[DFT (PBEsol)] otherwise H-covered Si(110), band of the antisymmetric deformation of SiH3 bonded to Si (2 modes per cell) at the reacting site before the step Si2H5* → SiH* + SiH4(g) (at two bonded surface atoms (Si-Si2H5 and Si-H)), 1.3 nm² cell (remark: not checked against measurements): infrared intensity (per cell, field normal to the surface) = 28 km/mol